Simulation summary

the reaction Rh(EtCp)(cod)* + H* → Rh(cod)* + EtCpH* on Rh(100), EtCpH: 1-ethylcyclopentadiene, cod: 1,5-cyclooctadiene; RPBE//rev-vdW-DF2 (remark: an adsorbed state has a lower form, perhaps behind a barrier; the program warned about an electronic state; only an estimate, as no saddle converged); activation barrier from the separately adsorbed reactants: 1.08 eV
HfZrO₄ (HZO) [Pc], La–Ti defect pair (La_Zr–Ti_Hf), polar orthorhombic phase, Hf and Zr in alternate (001) planes, charge -2, spin 1/2, about C1 symmetry, nucleus: O with 1 Hf at 2.08 Å, 2 Zr at 2.08 to 2.19 Å and 1 Ti at 2.48 Å, 2.48 Å from the atom with the most spin; HSE; principal ¹⁷O hyperfine value (smallest in size): -2.09 MHz; principal ¹⁷O hyperfine value (middle in size): -2.16 MHz; principal ¹⁷O hyperfine value (largest in size): -4.99 MHz; core-polarization part of the isotropic ¹⁷O hyperfine coupling: 0.09 MHz
Ni2Si [Pnma], free-standing 0.92 nm thick (010) film, 5 atomic layers, 300 K, current along [100], by projection on atomic spheres; r²SCAN; share of the ballistic conductance (layer 1 from the top, Ni/Si): 24.0 %; share of the ballistic conductance (layer 2 from the top, Ni/Si): 17.6 %; share of the ballistic conductance (layer 3 from the top, Ni/Si): 16.8 %; share of the ballistic conductance (layer 4 from the top, Ni/Si): 17.6 %; share of the ballistic conductance (layer 5 from the top, Ni/Si): 24.1 %
ZrN (zirconium nitride) [Fm3̄m], K dopant on a Zr site (K_Zr); r²SCAN (remark: not checked against measurements); solution energy (against bulk K and bulk Zr): 4.22 eV
uncovered (110) face of molybdenum, band of the antisymmetric deformation of CH3 bonded to Al (mixed with the antisymmetric deformation of CH3 bonded to Al and Mo; 2 modes per cell) at the reacting site after the step AlMe3 → AlMe2* + Me*, 1.1 nm² cell; GGA-PBEsol (remark: not checked against measurements; the product may have lower forms); infrared intensity (per cell, field normal to the surface): 2.7 km/mol
(101) surface of α-cristobalite SiO₂ with 4.9 Q³ silanols/nm², loss peak (mostly the antisymmetric deformation of CH3 bonded to Si) in the infrared difference spectrum (after less before, reacting groups only, field normal to the surface, 20 cm-1 line width) of the step O-SiMe3* + MoO2Cl2 → O-MoO2Cl* + SiMe3Cl (earlier: SiMe3(NMe2) binds at O-H and loses NMe2 as HNMe2), 1.6 nm² cell; r2SCAN+rVV10 (remark: not checked against measurements; the product may have lower forms); infrared intensity lost (per cell, as that of one line of the same height): 7.2 km/mol
hydroxyl-covered m-HfO₂(1̄11) with terminal OH at 2.3/nm², bridging OH at 2.3/nm² and H₂O at 2.3/nm², surface O atom (bonded to H and 2 Hf; 0.6 Å below the adsorbate-free surface's top heavy atom) beside the adsorbed product of the step O-H* + Zr(NMe2)4 → O-Zr(NMe2)3* + HNMe2, coverage 0.76 per nm²; PBEsol ΔSCF on r2SCAN+rVV10 geometries (remark: its lab check passed, but had no case like this; the product may have lower forms); core-level O 1s binding energy (from the vacuum level of the adsorbate-free surface, calibrated to one measured line): 535.85 eV; core-level O 1s binding-energy shift (relative to the substrate's own line): 0.96 eV
AlTa₂C [P6₃/mmc], N at a vacancy trap on the Al sublattice, N next to 3 Al and 2 Ta, including the vacancy's formation, N taken from NH3 with release of H2, removed Al referred to the pure element; r2SCAN+rVV10 on rescaled r2SCAN geometries (remark: not checked against measurements; a site further from the vacancy may bind it more); solution energy (without zero-point energy): 2.39 eV; solution energy (with zero-point energy from r2SCAN): 1.98 eV
alpha-Al2O3 [R-3c], interstitial Ni, charge +3, spin 1/2, about Ci symmetry, nucleus: Ni with 6 O at 1.85 to 1.98 Å and 2 Al at 2.27 to 2.28 Å, part of the defect and with the most spin; r2SCAN on HSE06 geometries (remark: transition-metal guests' couplings missed their lab check; much of the isotropic part may be the PAW potential's error; the orbital term is left out, and may be large); isotropic ⁶¹Ni hyperfine coupling a: 52.3 MHz
Al-terminated NiAl(100) slab carrying adsorbed Al(N(CH₃)₂)Cl₂; r2SCAN+rVV10//rev-vdW-DF2 (remark: the same calculation in rev-vdW-DF2 missed its lab check on binding energies); harmonic free energy of adsorption at 10 Pa (200 °C): -1.86 eV; harmonic free energy of adsorption at 10 Pa (300 °C): -1.57 eV; harmonic free energy of adsorption at 10 Pa (400 °C): -1.29 eV
Nb (niobium) [Im3̄m], Rh substitutional (Rh_Nb); r²SCAN; Bader charge of Rh: -1.51 e; magnetic moment of Rh: 0 μB; relaxation volume: -5.3 Å³; shortest Rh-Nb distance: 2.83 Å
InP (indium phosphide), C–C defect pair (C_P–C_P), in its lowest form at each charge; HSE; lowest principal value of the elastic dipole (positive if it expands the crystal) (charge +2, Fermi level at the valence band top): -4.0 eV; middle principal value of the elastic dipole (positive if it expands the crystal) (charge +2, Fermi level at the valence band top): -0.8 eV; highest principal value of the elastic dipole (positive if it expands the crystal) (charge +2, Fermi level at the valence band top): 0.0 eV
one added water molecule (whole or as two hydroxyls) in amorphous Ga-Zn oxide (Ga:Zn = 5:1), mean over sites beside voids, Fermi level at the conduction band minimum, against water vapour; HSE (remark: a learned potential made the glass; not checked against measurements, and a related check on crystals missed; without dispersion); formation energy (charge 0, as two hydroxyls): -0.29 eV; formation energy (charge 0, as a whole molecule): -0.28 eV
Ga₂O₃ (amorphous), Ga atom (bonded to 4 O; 3.37 Å from the defect) at interstitial H (charge -1; as H on metal; nearest metals Ga at 1.5 Å, Ga at 2.6 Å, Ga at 3.4 Å, Ga at 3.4 Å and Ga at 3.5 Å); HSE06 on r2SCAN geometries (remark: such values missed their lab check; a learned potential made the glass; usually not the lowest form at this charge); quadrupole coupling C_Q of ⁷¹Ga: -24.9 MHz
clean (110) surface of GaAs strained in-plane by −3.0%, reaction AsH3(g) → AsH2* + H* (dissociative adsorption; AsH2 goes to the Ga atom and H to the As atom) at two bonded surface atoms (bare Ga and bare As), 1.27 nm² cell; HSE06-D3(BJ)//r2SCAN+rVV10 (remark: r2SCAN+rVV10 missed its lab check on barriers); activation barrier (from the adsorbed state): 1.27 eV; transition-state energy (relative to the separated reactants): 0.44 eV; reverse barrier: 0.70 eV
net deposition reaction 5 Mo(CO)₆(gas) + 3 SiCl₄(gas) + 6 H₂(gas) = Mo₅Si₃(solid) + 30 CO(gas) + 12 HCl(gas); optB88-vdW//rev-vdW-DF2 (remark: this method missed its lab check, putting depositions too far uphill); electronic reaction energy: 32.09 eV; reaction free energy with each gas at 1 bar (200 °C): 10.95 eV; reaction free energy with each gas at 1 bar (300 °C): 6.88 eV; reaction free energy with each gas at 1 bar (400 °C): 2.87 eV